Simulation summary

crystal  functional  remark  result
glassy B22C8H48N22 (2.335 g/cc)  r²SCAN  a learned potential made the glass  static dielectric constant 6.15
glassy Ta2O5–BaO–TeO2 (35.1 mol% Ta2O5, 40.5 mol% BaO, 24.3 mol% TeO2)  r²SCAN  a learned potential made the glass  static dielectric constant 15.4
glassy ZnO–WO3–GeO2–In2O3 (62.8 mol% ZnO, 20.9 mol% WO3, 11.5 mol% GeO2, 4.7 mol% In2O3)  r²SCAN with HSE06's shift  a learned potential made the glass  computed E_Tauc 3.68 eV; optical constant n at 633 nm 1.994
glassy HfO2-TiO2 (molar ratio 50:50)  r²SCAN+rVV10  a learned potential made the glass  density 6.820 g/cm^3; E-modulus 127 GPa; average cation coordination 6.09; average bond distance 2.031 Å; formation energy per atom -3.51 eV atom⁻¹